Simulation summary

amorphous SiO2 with 4.1 OH per nm², etch step (*O)2SiF(OH) + HF(g) + NH3(g) → (*O)2SiF2 + H2O(g) + NH3(g) (HF replacing OH, with NH3 as the proton's relay), at a site where one Si atom starts bonded to F at 1.59, O at 1.59, O at 1.61, O at 1.63 Å, 1.45 nm² cell by ωB97M-V//r2SCAN+rVV10 with a CCSD(T) cluster correction (remark: r2SCAN+rVV10 missed its lab check on barriers; a higher saddle may lie on the way; a lower path may exist; one patch of a glass that a learned potential made; one site of one small amorphous model; the products lie above the transition state; the reference surface relaxed to a lower form; the saddle covers only a later part of the step; the surface is metastable, as it has a lower form) => E(TS) − E(adsorbed state) 0.57 eV, ETS relative to the separated reactants -0.81 eV, overall energy barrier, desorption included (largest energy rise from any state to any later state) 1.10 eV
Ge(111) with a monolayer of H (one on each outermost Ge atom), etch step (*Ge)GeHF2 + H2O(g) → *GeH + GeHF2(OH)(g) (H2O breaking the last Ge-Ge back bond), 1.25 nm² slab model by HSE06-D3(BJ)//r2SCAN+rVV10 with a ωB97M-V cluster correction (remark: r2SCAN+rVV10 missed its lab check on barriers) => E_act (adsorbed reactants → TS) 2.03 eV, ETS (relative to separated reactants) 1.74 eV, reverse barrier from the adsorbed products 1.68 eV, overall activation energy (maximum energy rise from any state to any later state, desorption included) 2.03 eV
β-Si3N4(0001) with 6.0 NH2 and 6.0 NH per nm², reaction N-H* + Si3H8 → N-SiH2(SiH3)* + SiH4 (first ligand exchange), 1.50 nm² cell by HSE06-D3(BJ)//r2SCAN+rVV10 (remark: r2SCAN+rVV10 missed its lab check on barriers; a higher saddle may lie on the way; the saddle covers only part of the step) => E_act (adsorbed reactants → TS) 1.14 eV, energy of the transition state with respect to the infinitely separated reactants 0.54 eV, reverse barrier from the adsorbed products 1.51 eV, overall activation energy (maximum energy increase from any state to any later state, including desorption) 1.14 eV
Si(100)-(2×1) with a monolayer of hydrogen (one H on every dimerized Si), reaction Si-H* + SiH2(NEt2)2 → Si-NEt2* + SiH3(NEt2) (ligand's swap with surface hydrogen), lateral cell size 1.18 nm² by rev-vdW-DF2//r2SCAN+rVV10 (remark: not checked against measurements; a higher saddle may lie on the way; a lower path may exist; crowded by its periodic images) => E_act (adsorbed reactants → TS) 1.19 eV, energy of the transition state with respect to the infinitely separated reactants 0.51 eV, reverse barrier from the adsorbed products 0.98 eV, overall activation energy (maximum energy increase from any state to any later state, including desorption) 1.19 eV
Cl-terminated Si0.5Ge0.5(100)-(2×1) surface with one Cl per dimer atom, etch step (*Si)GeCl3 + Cl(g) → *Si• + GeCl4(g) (Cl• breaking the last Ge-Si back bond, from the Ge side; once the site has reacted with 2 Cl2), initial Ge site coordination: 3 Cl at 2.17/2.18/2.19 Å + 1 Si at 2.53 Å, A_cell = 1.22 nm² by RPBE//r2SCAN+rVV10 (remark: r2SCAN+rVV10 missed its lab check on barriers; a lower path may exist; includes the strain of a crowded layer; one random arrangement of the alloy; semilocal DFT tends to lower or remove radicals' barriers) => E(TS) − E(adsorbed state) 0.44 eV, reverse barrier from the adsorbed products 5.41 eV, overall energy barrier, desorption included (largest energy rise from any state to any later state) 0.44 eV